First-principles data

[GGA-PBE] PbSi2N4 (space group I-42d) (remark: doubtful): formation energy = -0.19 eV per atom